Simulation summary

## AlZr<sub>6</sub>Mg (P4/mmm, No. 123), Sn-for-Al substitution (Sn<sub>Al</sub>), sublattice concentration 1/4
r²SCAN results
substitution energy E<sub>sub</sub>: -0.4 eV

## CrSbSe<sub>3</sub> (Pnma, No. 62), Sn-for-Sb substitution (Sn<sub>Sb</sub>), sublattice concentration 1/8
HSE06 results
remark: doubtful: it includes the strain energy of another functional's geometry
substitution energy E<sub>sub</sub>: 0.2 eV

## Ta<sub>3</sub>MgB<sub>8</sub> (P6/mmm, No. 191), Ag-for-Mg substitution (Ag<sub>Mg</sub>), sublattice concentration 1/4
PBEsol results
remark: doubtful
substitution energy E<sub>sub</sub>: 2.4 eV

## epsilon-FeSi-type NiSi, Cu-for-Si substitution (Cu<sub>Si</sub>), sublattice concentration 1/16
mBEEF results
remark: doubtful: it includes the strain energy of another functional's geometry
substitution energy E<sub>sub</sub>: -1.1 eV

## D019 Ir<sub>3</sub>W (P6<sub>3</sub>/mmc, No. 194), Ti-for-Ir substitution (Ti<sub>Ir</sub>), sublattice concentration 1/18
vdW-DF3-opt1 results
remark: doubtful: it includes the strain energy of another functional's geometry
substitution energy E<sub>sub</sub>: -0.6 eV

## Si<sub>4</sub>C<sub>3</sub>Ge (Pmn2<sub>1</sub>, No. 31), B-for-C substitution (B<sub>C</sub>) (site 1 of 3), sublattice concentration 1/12
HSE06 results
remark: doubtful: it includes the strain energy of another functional's geometry
substitution energy E<sub>sub</sub>: -0.1 eV

## half-Heusler TiPtGe (F-43m), Sr substituting for Ti, 1 in 8
r²SCAN results
substitution energy E<sub>sub</sub>: 2.9 eV

## Zn<sub>2</sub>NiSr<sub>2</sub>P<sub>3</sub> (P6<sub>3</sub>/mmc, No. 194), Cu-for-Zn substitution (Cu<sub>Zn</sub>), sublattice concentration 1/12
PBEsol results
substitution energy E<sub>sub</sub>: 0.7 eV

## Mg3CdZn2S6 (Cm), Bi substituting for Mg (site 1 of 3), 1 in 9
r²SCAN results
substitution energy E<sub>sub</sub>: 4.4 eV

## TaIrSi (Pnma), Mo substituting for Ta, 1 in 8
PBEsol results
substitution energy E<sub>sub</sub>: 0.9 eV

## Ga<sub>3</sub>Ir<sub>4</sub>ScLa<sub>2</sub> (C222, No. 21), Ba-for-La substitution (Ba<sub>La</sub>), sublattice concentration 1/6
MACE-MPA-0 (machine-learned potential) results
substitution energy E<sub>sub</sub>: 1.4 eV

## D022 NbPd3 (I4/mmm), Al substituting for Nb, 1 in 9
r²SCAN results
substitution energy E<sub>sub</sub>: -0.7 eV

## V<sub>3</sub>TiC<sub>2</sub>P<sub>2</sub> (P3m1, No. 156), Se-for-P substitution (Se<sub>P</sub>) (next to 3 Ti and 3 V), sublattice concentration 1/8
TM results
remark: doubtful: it includes the strain energy of another functional's geometry
substitution energy E<sub>sub</sub>: 0.4 eV

## Al<sub>2</sub>In<sub>3</sub>N<sub>3</sub>P<sub>2</sub> (Cm, No. 8), Zn-for-In substitution (Zn<sub>In</sub>) (site 2 of 3), sublattice concentration 1/9
r²SCAN results
substitution energy E<sub>sub</sub>: 0.2 eV

## Cr2B (I4/mcm), Ti substituting for Cr, 1 in 16
r²SCAN+rVV10 results
substitution energy E<sub>sub</sub>: -0.3 eV

## Zn<sub>4</sub>NiSc (Pmma, No. 51), Mn-for-Sc substitution (Mn<sub>Sc</sub>), sublattice concentration 1/4
r²SCAN+rVV10 results
substitution energy E<sub>sub</sub>: 1.7 eV

## PtV<sub>7</sub> (Im-3m, No. 229), Al-for-Pt substitution (Al<sub>Pt</sub>), sublattice concentration 1/4
PBEsol results
substitution energy E<sub>sub</sub>: 1.4 eV

## HfSe<sub>3</sub> (P2<sub>1</sub>/m, No. 11), Rh-for-Se substitution (Rh<sub>Se</sub>) (site 1 of 3), sublattice concentration 1/24
SG4 results
remark: doubtful: it includes the strain energy of another functional's geometry
substitution energy E<sub>sub</sub>: 1.5 eV

## CoFeCaC<sub>2</sub> (I-4m2, No. 119), Cd-for-Ca substitution (Cd<sub>Ca</sub>), sublattice concentration 1/5
r²SCAN results
substitution energy E<sub>sub</sub>: 3.1 eV

## Co<sub>5</sub>Fe<sub>9</sub>Mn<sub>2</sub> (P4/mmm, No. 123), Ni-for-Co substitution (Ni<sub>Co</sub>) (site 3 of 3), sublattice concentration 1/10
r²SCAN results
remark: doubtful: it includes the strain energy of another functional's geometry
substitution energy E<sub>sub</sub>: 0.3 eV

## AlPtHf (P-62c, No. 190), Ni-for-Pt substitution (Ni<sub>Pt</sub>) (9-fold site), sublattice concentration 1/12
PBEsol results
substitution energy E<sub>sub</sub>: 1.1 eV

## Ba<sub>3</sub>NF<sub>3</sub> (P2<sub>1</sub>/m, No. 11), Se-for-N substitution (Se<sub>N</sub>), sublattice concentration 1/4
MS1 results
remark: doubtful: it includes the strain energy of another functional's geometry
substitution energy E<sub>sub</sub>: -1.7 eV

## Sc<sub>5</sub>Si<sub>2</sub>Te (Fmmm, No. 69), Se-for-Te substitution (Se<sub>Te</sub>), sublattice concentration 1/4
r²SCAN+SOC results
remark: doubtful: it includes the strain energy of another functional's geometry
substitution energy E<sub>sub</sub>: -0.3 eV

## alpha-GaAgO<sub>2</sub> (R-3m, No. 166), Te-for-Ga substitution (Te<sub>Ga</sub>), sublattice concentration 1/13
r²SCAN+rVV10 results
substitution energy E<sub>sub</sub>: 5.6 eV

## AgNCO (P2<sub>1</sub>/m, No. 11), Ge-for-Ag substitution (Ge<sub>Ag</sub>), sublattice concentration 1/8
HSE06 results
remark: doubtful: it includes the strain energy of another functional's geometry
substitution energy E<sub>sub</sub>: 1.3 eV

## Sn<sub>3</sub>GeSi<sub>6</sub> (Cm, No. 8), Pb-for-Sn substitution (Pb<sub>Sn</sub>) (site 1 of 3), sublattice concentration 1/9
N12 results
substitution energy E<sub>sub</sub>: 0.8 eV

## PdTe<sub>2</sub> (P-3m1, No. 164), Fe-for-Pd substitution (Fe<sub>Pd</sub>), sublattice concentration 1/9
HSE06 results
remark: doubtful: it includes the strain energy of another functional's geometry
substitution energy E<sub>sub</sub>: 1.6 eV

## chalcopyrite MgSiAs<sub>2</sub>, Rh-for-Mg substitution (Rh<sub>Mg</sub>), sublattice concentration 1/16
r²SCAN+rVV10 results
remark: doubtful: it includes the strain energy of another functional's geometry
substitution energy E<sub>sub</sub>: 2.3 eV

## HfNi2As2 (P-3m1), Cu substituting for Ni, 1 in 12
PBEsol results
substitution energy E<sub>sub</sub>: 0.5 eV

## Sn<sub>2</sub>Te<sub>3</sub> (R-3m, No. 166), Se-for-Te substitution (Se<sub>Te</sub>) (3-fold site), sublattice concentration 1/21
PET-OMAD-S (machine-learned potential) results
remark: doubtful: it includes the strain energy of another functional's geometry
substitution energy E<sub>sub</sub>: -0.3 eV

## Sr3PtSn3 (P-1), Ca substituting for Sr (15-fold site), 1 in 12
rev-vdW-DF2 results
substitution energy E<sub>sub</sub>: 0.0 eV

## cubic TiS2 (Fd-3m), Ba substituting for Ti, 1 in 16
PBEsol results
remark: doubtful
substitution energy E<sub>sub</sub>: 2.5 eV